{"compound": "a-InGaZnO4 model prepared by cooling at 3 K/ps", "system": "O atom (bonded to 1 In, 1 Ga and 2 Zn; 3.94 Å from the defect) at an O vacancy (charge 0; the missing O was bonded to 3 Ga; nearest metals Ga at 1.7 Å, Ga at 1.9 Å, Ga at 2.4 Å, Ga at 2.8 Å and Zn at 3.3 Å)", "method": "DFT (r2SCAN)", "remark": "not checked against measurements; a learned potential made the glass; with the core hole its sign may differ", "O 1s binding energy shift without final-state effects, relative to the O average in the defect-free film [eV]": 0.39, "defect-induced initial-state shift in the O 1s binding energy of the same atom [eV]": 0.14}